Within HSE06 ΔSCF on r2SCAN+rVV10 geometries, a surface O atom (bonded to Hf, and to Hf of the adsorbate; accepting an H bond from O; level with the adsorbate-free surface's top heavy atom) beside the adsorbed product of the step O-Hf(NMe2)3* + O → O-Hf(NMe2)2(NMeCH2)* + OH (earlier: Hf(NMe2)4 binds at O-H and loses NMe2 as HNMe2) on hydroxylated (-111) surface of monoclinic HfO2 with 2.3 terminal and 2.3 bridging OH groups per nm² (coverage 0.76 per nm²) (remark: its lab check passed, but had no case like this; the product may have lower forms) is found to have an O 1s BE (vs. E_vac of the adsorbate-free surface, one-point calibration to experiment) of 534.88 eV and an oxygen 1s core-electron binding energy shift (ΔCEBE) from the same level in the substrate of -0.31 eV.